Simulation summary

Within HSE06 ΔSCF on r2SCAN+rVV10 geometries, a surface Hf atom (bonded to 6 O, and to Cl of the adsorbate; 1.1 Å below the adsorbate-free surface's top heavy atom) beside intact adsorbed HfCl4 on pristine (001) facet of m-HfO2 (adsorption density 0.95 nm⁻²) (remark: its lab check passed, but had no case like this; the surface is metastable, as it has a lower form; partly dissociated, with a bond stretched by over 18%; its calibration, in a metal, may not carry over; a bond of the surface opens; less sure for a transition metal in a compound) is found to have a Hf 4f7/2 BE (vs. E_vac of the adsorbate-free surface, one-point calibration to experiment) of 22.26 eV.